## tetragonal As2Pd2Sr (No. 123)
r2SCAN results
density: 7.40 g/cc
E_compound − E_competing phases: 18 meV atom⁻¹
cohesive energy (E_coh): 3.97 eV atom⁻¹
D(EF): 0.26 per eV per atom

## LiNbO3-type MgO3Sn
the Bethe-Salpeter equation (on r²SCAN's bands) results
BSE binding energy of the lowest singlet exciton: 0.327 eV
E(first bright exciton) − E(S1): 0.000 meV
total oscillator strength of the lowest bright exciton: 0.50 per nm³